Calculated properties

According to a mean-field microkinetic model on RPBE//rev-vdW-DF2 (worse than guessing on published processes), thermal ALD of WSi2 on Si-terminated tetragonal WSi2(112) from WCl5, then SiH3N(CH3)2 (doses: 10 Pa for 2 s then 100 Pa for 10 s, with 5 s purges) (remark: this model missed its lab check; some by-products' volatility is assumed; saturation is unsure, as dense layers rebuild the surface; etching; that may be false, as this functional puts deposition too far uphill; etching may be this functional's error) has a net Si growth per cycle at 400 °C of -0.45 atoms/nm² and a net W growth per cycle at 400 °C of -0.23 atoms/nm². At the a mean-field microkinetic model on rev-vdW-DF2 (worse than guessing on published processes) level, the Si-terminated TiSi₂(111) surface (C54 structure) dosed in turn with TiI₄, SiHCl₃ and H₂ during thermal ALD of TiSi₂ (doses: 10 Pa for 2 s then 100 Pa for 10 s then 100 Pa for 10 s, with 5 s purges) (remark: this model missed its lab check; saturation is unsure, as dense layers rebuild the surface; etching; that may be false, as this functional puts deposition too far uphill; the amount may depend on the film's assumed reach) shows a net Si growth per cycle at 200 °C of -0.68 atoms/nm², a net Ti growth per cycle at 200 °C of -0.34 atoms/nm², a net Si growth per cycle at 300 °C of -10 atoms/nm², a net Ti growth per cycle at 300 °C of -5.0 atoms/nm², a net Si growth per cycle at 400 °C of -10 atoms/nm² and a net Ti growth per cycle at 400 °C of -5.0 atoms/nm².